Calculated properties

When Mg on Si's site next to Sc on Si's site in 4H-SiC (P63mc) (4H polytype, charge +1, spin 2, on the hexagonal site of Si and the quasi-cubic site of Si, about Cs symmetry, nucleus: C with 3 Si at 1.86 to 1.88 Å and 1 Sc at 2.16 Å, with the most spin) is calculated with DD-PBE0 on HSE06 geometries (remark: the ground state is unsure), the isotropic HFCC for ¹³C is 13.1 MHz, the axial component b of the carbon-13 hyperfine tensor (A∥ = a + 2b) is 12.9 MHz and the ∫(ρ↑ − ρ↓) dV over the atom's Voronoi cell is 0.539 electrons.

When substitutional Nb in diamond (carbon) (charge 0, spin 1/2, about D2d symmetry, nucleus: C with 4 C at 1.52 to 1.55 Å, 3.95 Å from the atom with the most spin, mean of 8 alike) is calculated with DD-PBE0 on HSE06 geometries, the isotropic HFCC for ¹³C is 2.21 MHz, the axial component b of the carbon-13 hyperfine tensor (A∥ = a + 2b) is 0.53 MHz and the ∫(ρ↑ − ρ↓) dV over the atom's Voronoi cell is 0.003 electrons.